## Ni3Ti-type TiPd3, Fe atom occupying a Ti lattice site (site 2 of 2), 1 of 12 replaced
r2SCAN+rVV10 results
ΔE_sub: 1.7 eV

## Rb2Mn3O4 (space group P-1, No. 2)
r2SCAN+rVV10 results
remark: not the ground state
highest spin magnetic moment among all atomic sites: 4.167 μB

## WPt8 (space group I4/mmm, No. 139)
HSE06 hybrid DFT results
electronic DOS in a window of about ±0.4 eV centered on the Fermi energy: 0.629 states/eV per atom

## In2GaPSb2 (space group P3m1, No. 156), neutral Sb vacancy (next to 3 Ga and 1 In), 24-atom host supercell
HSE06 hybrid DFT results
calculated occupied-unoccupied gap: 0.000 eV

## CsK2AsO4 (space group I-42m, No. 121), (100) surface plane, t_film = 15.9 Å
GGA-PBEsol results
calculated direct gap Eg,dir: 3.120 eV

## LiInI4O12, Ti substituting for I (site 2 of 2) in a sheet, 1 in 8
PBEsol+U results
remark: doubtful
ionisation energy: 6.7 eV

## La2HfO5 (space group Cmcm, No. 63), neutral La-on-Hf antisite, 48-atom host supercell
HSE06 hybrid DFT results
calculated maximum gap around the Fermi energy: 4.960 eV
calculated occupied-unoccupied gap: 0.000 eV

## Sc6ZnSb2 (space group P-62m), neutral Zn-on-Sb antisite, 27-atom cell, from the pure elements
GGA-PBEsol results
E_form: 2.2 eV